Simulation summary

harmonic transition-state theory on r2SCAN+rVV10//rev-vdW-DF2 run on reaction Rh(MeCp)(chd)* → Rh(cyclo[C(CH2)CHCHCHCH])(chd)* + H* on Rh(111) precovered with 7.6 O per nm², 1.57 nm² cell, chd: 1,3-cyclohexadiene (remark: the same calculation in rev-vdW-DF2 missed its lab check on clean surfaces' barriers; includes a transfer of charge that depends on the cell, and is probably overstated; the layer has a lower arrangement that the search missed; the barrier may be too high, as the path starts above the reactants' lowest state; the layer rearranges into a higher form than its reference, and a lower one may exist; the search may have missed a lower arrangement of the layer; the slab's lower magnetic state isn't used; may be too fast, as any rise to the separated fragments isn't counted) finished: log10 of the rate constant of the forward reaction in s⁻¹ at 200 °C = 8.4, log10 of the rate constant of the forward reaction in s⁻¹ at 300 °C = 9.0, log10 of the rate constant of the forward reaction in s⁻¹ at 400 °C = 9.5
r2SCAN+rVV10 run on adsorbate-free m-HfO2(-111), ligand transfer O* + Hacnac → O-H* + acnac* (acnac = 4-iminopent-2-en-2-olate), which hands acnac to a top Hf atom (originally bonded to 6 O), cell area 1.31 nm² finished: q_Bader(Hf, reacting atom) at the TS = 2.75 e, q_Bader(H, reacting atom) at the TS = 0.58 e, q_Bader(N, reacting atom) at the TS = -1.31 e
ωB97M(2) with measured sublimation enthalpies and rev-vdW-DF2's formation energy of the solid run on reaction 3 MoH2Cp2(g) + SiCl4(g) + 14 H2(g) → Mo3Si(s) + 15 C2H4(g) + 4 HCl(g) (remark: the same calculation in ωB97M-V missed its lab check) finished: enthalpy of reaction at 298 K = 2.33 eV
r2SCAN+rVV10 run on tetragonal P42/nmc HfO2 with Sc and P substituting 3.12% and 3.12% of the cations, respectively, zero external stress, random alloy modelled by one Hf30ScPO64 SQS (remark: not checked against measurements; the cell is held, and may deform if free) finished: mean high-frequency relative permittivity = 4.69
r2SCAN+rVV10 run on monoclinic (P21/c) Hf0.5Zr0.5O2 with Sr on 6.25% of the cation sites and Nb on 12.5% of the cation sites, stress-free, one quasi-random Hf13Zr13Nb4Sr2O64 cell finished: mean net Bader charge of Nb = 2.86 e, mean net Bader charge of Hf = 2.72 e, mean net Bader charge of Zr = 2.68 e, mean net Bader charge of Sr = 1.59 e, mean net Bader charge of O = -1.33 e
RPBE run on W on Mo(110)-supported pseudomorphic bilayer Ta (one adatom) (remark: the same calculation in r2SCAN+rVV10 missed its lab check on metal adatoms; the added element's arrangement is assumed) finished: adsorption energy relative to the free atom (negative = bound) = -5.653 eV
HSE06 ΔSCF on r2SCAN geometries run on amorphous In-Zn oxide (In:Zn = 1:1), hydroxyl's O at interstitial H (charge -1; with two electrons trapped on metals) (remark: a learned potential made the glass; most sites may ionize in a larger cell; some sites aren't minima in HSE06; most sites include a lasting rearrangement of the glass; most sites are probably less stable than at charge +1) finished: 1-sigma scatter of the oxygen 1s core-electron binding energy shift (ΔCEBE) across 30 sites = 0.46 eV
r2SCAN+rVV10 run on GeSe2 with an amorphous structure, one NH3 molecule, static geometry at the minimum-energy site of one simulation cell, centre 1.65 Å from the closest atom of the guest-free glass, closest contact N···Ge = 2.00 Å (remark: a learned potential made the glass; bonds of the glass change) finished: sum of the net Bader charges of the molecule's atoms = 0.10 e, longest intramolecular bond length = 1.042 Å, Δr_max of the host atoms = 1.65 Å, E_strain (glass) = 1.49 eV
PBEsol run on dimerized Si(100) slab (2×1 reconstruction, one terminal H per dimer atom), band of the bend of CH bonded to two C and Hf (the 6th highest in wavenumber of 6 such; 2 modes per cell) at the reacting site after the step Si-H* + Hf(MeCp)2Me(OMe) → Si-Hf(MeCp)2(OMe)* + CH4, simulation cell of 1.2 nm² (remark: not checked against measurements; the product may have lower forms) finished: out-of-plane IR intensity per cell = 6.4 km/mol
LAK ΔSCF on r2SCAN geometries run on amorphous In-Zn-O with In:Zn = 5:1, In atom (with a share of the trapped electrons; neighbours O at 2.13, 2.18, 2.29 and 2.38 Å; nearest metal In at 2.83 Å; 3.25 Å from the defect) at interstitial H (charge -1; as a hydroxyl; nearest metals In at 2.4 Å, Zn at 2.5 Å, In at 2.7 Å, In at 2.9 Å and In at 2.9 Å) (remark: not checked against measurements; a learned potential made the glass; it may ionize in a larger cell; metals trap two of the electrons, and in HSE06 such forms are almost never as stable as charge +1; without the cell's charged background, about 0.2 eV higher per unit of positive charge) finished: ΔBE(In 3d) relative to the In mean in the defect-free film = -0.14 eV
r2SCAN+rVV10 run on bare IrO2(110) surface, etch step *Ir + *OH + HBr(g) → *Ir-Br + H2O(g) (HBr turning OH into H2O; once the site has reacted with 1 HBr), cell area 1.20 nm² (remark: not checked against measurements) finished: net reaction energy including product desorption, relative to the separated reactants = 0.61 eV, reaction energy from the separated reactants to the separated products, at the best site found = -0.40 eV, E(adsorbed products) − E(separated reactants) = -2.05 eV
LAK on r2SCAN geometries run on amorphous In-Ga-Zn oxide (In:Ga:Zn = 1:3:6), Zn atom (bonded to 4 O; to 5 O without the defect; 2.63 Å from the defect) at interstitial H (charge -1; as a hydroxyl; nearest metals Zn at 2.3 Å, Zn at 2.3 Å, Zn at 2.6 Å, Zn at 2.7 Å and In at 2.8 Å) (remark: such values missed their lab check; a learned potential made the glass; metals trap two of the electrons, and in HSE06 such forms are almost never as stable as charge +1) finished: C_Q (e²qQ/h) of ⁶⁷Zn = 20.6 MHz